{"compound": "TiAlP2", "space_group": "P-4m2", "method": "DFT (PBE)", "DOS near EF (about ±0.2 eV) [states/eV per atom]": 0.769, "mean carrier speed at the Fermi energy [10⁵ m/s]": 2.201, "electron spin polarization in an energy window around EF [%]": 66.88, "largest on-site spin moment [Bohr magnetons]": 0.644, "direction-averaged Drude plasma frequency [eV]": 2.433, "free-carrier plasma energy in the ab plane [eV]": 2.536}
{"compound": "CsCl-type RuV", "method": "vdW-DF-cx", "DOS near EF (about ±0.2 eV) [states/eV per atom]": 1.577, "mean carrier speed at the Fermi energy [10⁵ m/s]": 3.055, "Hill-averaged shear modulus GH [GPa]": 77.56, "E_Hill [GPa]": 212.3, "c11 [GPa]": 333.7, "c12 [GPa]": 237.8}